[PBEsol ΔSCF on HSE06 geometries] HfSiO4 layer on the (001) surface of silicon, O atom (bonded to 2 Si at 1.63 to 1.64 Å with an angle of 145°; 4.1 Å from the defect's centre; 0.1 Å into the Si from the interface) at a Si dangling bond (backed by three Si) (charge +1; 1.0 Å into the Si from the interface) in a stack (remark: atoms' shifts narrowly missed their lab check; one small model of the interface; a final state kept from drawing electrons into an empty level; includes this model's interface dipole): O 1s core-level shift with respect to the mean binding energy in the interior of a-HfSiO4 without the defect = -0.03 eV, initial-state contribution to the O 1s core-level shift relative to the mean line position inside defect-free amorphous HfSiO4 = 0.51 eV, core-hole screening part of the oxygen 1s XPS peak shift from the mean position inside the defect-free amorphous HfSiO4 layer = -0.54 eV